Computed values

| Compound | Case | Theory | Remark | Solute binding energy relative to a substitutional site in bulk Ag, negative if bound [eV] |
|---|---|---|---|---|
| Te solute atom at the [001] symmetric tilt Σ5 (310) grain boundary in face-centred cubic Ag | replacing silver 1.8 Å from the grain-boundary plane, one solute atom for every 1.07 nm² | DFT-r2SCAN | this method missed its lab check | -0.29 |